{"compound": "AlMe2Cl adsorbed on bare monoclinic HfO2(001)", "system": "coverage 0.95 per nm², intact", "method": "r2SCAN+rVV10", "remark": "the surface is metastable, as it has a lower form; a bond of the surface opens", "min. d(Cl–Hf), adsorbate Cl to surface Hf [Å]": 2.46, "min. d(Al–O), adsorbate Al to surface O [Å]": 1.79, "largest change in Al-Cl bond length on adsorption [Å]": 0.320, "largest change in Al-C bond length on adsorption [Å]": 0.016}